Calculated properties

1. an O vacancy with 2 N in place of 2 O beside it near the interface of amorphous HfO2 on amorphous SiO2, 1.2 Å into the amorphous HfO2 from interface 1: HSE (remark: one site in one model; a metastable level; involves a charge at which two N have bonded as N2 or its anion; a nearby site is lower; a lower state of another sort isn't counted; the defect moves or rebonds away from this site; includes a wider rearrangement of the stack; an unsure charge correction; this method missed its lab check) Et − Ev (+4/+3), a-HfO2 2.65 eV